DFT results

1. ZrTa2PdZn2 (space group I4mm, tetragonal): vdW-DF2 (remark: doubtful: the cell and its end members may not have kept one structure) excess enthalpy over a mechanical mixture of P4/mmm Zr3PdZn2 and P4/mmm Ta3PdZn2 19.72 meV/atom